Interstitial silver in inverse spinel O4SnZn2 in P4122 was studied in DD-RSH-CAM (remark: a lower state may be missing; less sure for a partly filled d or f shell; the host's gap may be too wide; the guest may have taken a host atom's site; this method missed its lab check), where its ε(3+/2+) − Ev equals 1.49 eV and its Ec − ε(3+/2+) equals 3.29 eV.
A tellurium substitutional on arsenic neighboring a vacant gallium site in zinc-blende AsGa (charge-state-specific ground-state geometry) was studied in DFT-HSE06 (remark: the spin is unsure), where its ε(0/-) − Ev equals 0.27 eV, its pressure derivative of the (0/-1) level position above the valence-band maximum equals -14 meV/GPa and its pressure derivative of the (0/-1) level depth below the conduction-band minimum equals 131 meV/GPa.
Within G0W0@r²SCAN + r²SCAN+rVV10 relaxation energies, interstitial phosphorus in ordered GeSe0.75S0.25 in P-1 (ordered alloy) (remark: a lower state may be missing; a charge may not be stable; not converged with the cell's size; not checked against measurements) is found to have an ε(3+/2+) − Ev of 0.18 eV.
In on S's site in free-standing monolayer 1T-SnS2 was studied in r²SCAN+rVV10 + spin-orbit coupling (remark: the same atoms are lower as another defect; such values missed their lab check), where its ε(+/0) − Ev equals 1.38 eV, its Ec − ε(+/0) equals 0.57 eV, its position of the +1/0 defect transition level relative to E_vac equals -5.73 eV, its ε(0/-) − Ev equals 1.87 eV, its Ec − ε(0/-) equals 0.09 eV and its position of the 0/-1 defect transition level relative to E_vac equals -5.24 eV.